{"compound": "NbV4W5", "space_group": "P4/mmm", "method": "r²SCAN", "bulk modulus B_0 [GPa]": 254}
{"compound": "SnPO4", "space_group": "P2_1/c", "method": "r²SCAN", "bulk modulus B_0 [GPa]": 53}